Formula & Space group & Case & Functional & Longest distance from Y to its first shell of neighbours [Å] & Strain normal to the (010) plane [%] \\
\hline
LaYMo2N6 & Amm2 & -1.5% biaxial strain in the (010) plane & r2SCAN & 2.477 & 1.220 \\